DFT results

r²SCAN on HSE06 geometries gives substitutional rhodium on the titanium site (RhTi) in rutile titanium dioxide [P4$_2$/mnm, #136] (charge +1, spin 1, about Cs symmetry, nucleus: Ti with 6 O at 1.92 to 2.04 Å, 2.99 Å from the atom with the most spin, mean of 2 alike) (remark: hardly checked against measurements for such a metal; in a test radical the isotropic part was over 25% off the all-electron value) a ⁴⁷Ti isotropic hyperfine coupling constant of 0.85 MHz and a ⁴⁷Ti anisotropic hyperfine coupling b (A∥ = a + 2b) of -0.14 MHz.

r²SCAN on HSE06 geometries gives substitutional platinum (PtGe) in Ge (germanium) (at the measured lattice, charge -1, spin 1/2, about Cs symmetry, nucleus: Pt with 4 Ge at 2.37 to 2.39 Å, part of the defect and with the most spin) (remark: transition-metal guests' couplings missed their lab check; sensitive to the k-mesh; much of the isotropic part may be the PAW potential's error; rough, as it's sensitive to the k-mesh; the orbital term is left out, and may be large; in a test radical the isotropic part was over 25% off the all-electron value) an average of the three principal values of the ¹⁹⁵Pt hyperfine tensor of -205 MHz.

r²SCAN+rVV10 predicts that a C atom (in C6H17HfN2O; bonded to 3 H and C; one of 2 alike) of the adsorbed product of the step O-Hf(NEtMe)3* + H2O → O-Hf(NEtMe)2(OH)* + HNEtMe (earlier: Hf(NEtMe)4 binds at O-H and loses NEtMe as HNEtMe) on amorphous Ta2O5 with 4.7 OH per nm² (coverage 0.79 per nm²) (remark: one small patch, and a learned potential made the glass; the surface is metastable, as it has a lower form; the product may have lower forms) has a C–H bond length of 1.09 angstrom, a C–C bond length of 1.53 angstrom and a z − z(top heavy atom of the adsorbate-free surface) of 1.2 angstrom.

RPBE//rev-vdW-DF2 predicts that the reaction Ni(tmeda)Cl2* → Ni(tmeda)Cl* + Cl* on Al/Ni-terminated NiAl(110) precovered with 21.9 Ni per nm² (1.64 nm² cell, tmeda: tetramethylethylenediamine) (remark: may include the slab's own magnetism; may be bound too weakly, as this method favours another spin; further bonds break past the saddle) has a transition-state level on the energy profile, with the gas-phase reactant as zero of -0.72 eV and a TS energy shift, covered minus clean surface, gas-referenced of -1.01 eV.

rev-vdW-DF2 with HSE06 band edges gives substitutional gadolinium on the cadmium site (GdCd) in zincblende cadmium sulfide (atoms exchanged with reservoirs of the pure elements) (remark: the guest's 4f shell is frozen; not checked against measurements) a defect formation enthalpy with the Fermi energy at midgap of -3.06 eV and a defect charge state q (E$_F$ at midgap) of 1 e.

PBEsol on HSE06 geometries gives an N dangling bond (backed by three Al) with S in place of the N (charge 0; 0.7 Å into the Al0.25Ga0.75N from the interface at the N face (000-1) of Al0.25Ga0.75N; nearest its centre are S at 0.0 Å, Al at 2.2 Å and Al at 2.2 Å) in a stack of Al$_2$O$_3$ on (0001) Al$_{0.25}$Ga$_{0.75}$N (remark: atoms' shifts narrowly missed their lab check; one small model of the interface; the glass has partly ordered) a defect-induced Al 2p core-level binding-energy shift without final-state effects, for an individual atom 3.4 Å from the defect centre of -0.02 eV.

RPBE on rescaled rev-vdW-DF2 geometries predicts that diffusion of subsurface O toward the Pd(111) surface (oxygen at 1.7 atoms per nm², moving from its lowest energy minimum at depths of 2.15 to 4.3 Å to its lowest at depths up to 2.15 Å) (remark: not checked against measurements; not the effective barrier, as the route passes a lower minimum that would trap the atom) has a transition-state energy relative to the initial state, excluding zero-point energy of 0.90 eV.

RPBE on r²SCAN geometries gives the recoil ejection of O from the surface of O-substituted TiN(100) (1.4 O per nm² on N sites), initially bare (O recoil perpendicular to and away from the surface, site 0.14 Å below the outermost atom, 5 O–Ti surface bonds, cell area 0.71 nm², 0 K) (remark: not checked against measurements) an energy to remove a neutral O atom to infinity without relaxation of 7.25 eV.

HSE06 on r²SCAN geometries gives an O atom (bonded to 1 Ga and 3 Zn; 2.82 Å from the defect) at an O vacancy holding one H (charge +1; as H on metal; the missing O was bonded to 2 Ga and 1 Zn; nearest metals Ga at 1.5 Å, Ga at 2.1 Å, Zn at 2.3 Å, Ga at 3.3 Å and Ga at 3.4 Å) in amorphous gallium-zinc oxide (1:1 Ga:Zn) (remark: such values missed their lab check; a learned potential made the glass) a NQCC C_Q for ¹⁷O of -3.70 MHz.

optB88-vdW//rev-vdW-DF2 gives the O-transfer step from adsorbed WOI$_3$ to the W(110) surface, WOI$_3$* → WI$_3$* + O* (remark: the same calculation in rev-vdW-DF2 missed its lab check; further bonds break past the saddle) an activation energy from the adsorbed reactant of 0.19 eV.

transition-state theory on RPBE//r²SCAN+rVV10 predicts that the etch step CCl4(g) → CCl3 (near the surface, with no covalent bond to it) + Cl (on 1 Ga) (CCl4 breaking its C-Cl bond) on adsorbate-free GaP(110) (1.25 nm² surface cell) (remark: not checked against measurements) has a log10 of the reaction rate per free site (s⁻¹) from the gas at 1 Torr and 25 °C of -14.0, a log10 of the reaction rate per free site (s⁻¹) from the gas at 1 Torr and 250 °C of -7.0 and a log10 of the reaction rate per free site (s⁻¹) from the gas at 1 Torr and 600 °C of -3.0.

ωB97X-D3(BJ) gives the gas-phase conversion of Mo(NH$_2$)$_3$Cl to Mo(NH$_2$)$_4$ via protonolysis by NH$_3$ with release of HCl an interatomic distance R(Mo-N) of the newly created bond in the first product of 1.93 angstrom, a Mayer bond order of the new Mo-N bond in the first product of 1.09, a Hirshfeld atomic charge of molybdenum in product 1 of 0.68 e, a distance between the newly bonded H and Cl atoms in the second product of 1.28 angstrom and a Mayer bond order between the newly bonded H and Cl atoms in the second product of 0.99.

DFT-r2SCAN predicts that an In atom (bonded to 6 O; 3.70 Å from the defect) at an O vacancy (charge +2; the missing O was bonded to 1 In, 2 Ga and 1 Zn; nearest metals Zn at 2.4 Å, Ga at 2.5 Å, In at 2.8 Å, Ga at 2.9 Å and Ga at 3.5 Å) in In-Ga-Zn oxide (amorphous, 3:2:1 metal atomic ratio) (remark: such values missed their lab check, which had only other elements; a learned potential made the glass) has a QCC C_Q for In-115 of -65 MHz and a η$_Q$ of 0.88.

optB88-vdW//rev-vdW-DF2 gives the reaction CH3OH* → CH3* + OH* on Ru(0001) precovered with 1.3 dmbd per nm² (1.59 nm² cell, dmbd: 2,3-dimethylbutadiene) (remark: not checked against measurements) a reaction energy relative to isolated adsorbed species, without coadsorbate interactions of -0.75 eV.

HSE06 on r²SCAN geometries gives an H atom (neighbours Zn at 1.75 Å (which has 3 O), Ga at 1.76 Å (3 O); nearest O at 2.45 and 2.50 Å) at an O vacancy with one H 3.0 Å away (charge -1; as H on metal; the missing O was bonded to 2 Ga and 2 Zn; the metals nearest to the vacant site are Ga at 1.1 Å, Ga at 1.7 Å, Zn at 2.5 Å, Ga at 3.2 Å and Zn at 3.4 Å) in amorphous Ga-Zn oxide (Ga:Zn = 2:1) (remark: such values missed their lab check, which had only other elements; a learned potential made the glass; metals trap two of the electrons; includes a lasting rearrangement of the glass) a ²H quadrupolar coupling constant (C_Q) of 0.052 MHz and a η$_Q$ of 0.57.

transition-state theory on HSE06-D3(BJ)//r²SCAN+rVV10 predicts that the reaction PH2* + H* → PH* + H2(g) (elimination from an adsorbed fragment; the group's H leaves with the other site's H) at a threefold atom at the trench's edge and the dimer atom that it bears (Ga-PH2 and As-H) on otherwise adsorbate-free β2(2×4) GaAs(001) (2.55 nm² surface cell) (remark: not checked against measurements) has a log10 of the rate coefficient for crossing the barrier, in s⁻¹, at 400 °C of -4.7, a log10 of the rate coefficient for crossing the barrier, in s⁻¹, at 550 °C of -1.5 and a log10 of the rate coefficient for crossing the barrier, in s⁻¹, at 700 °C of 0.8.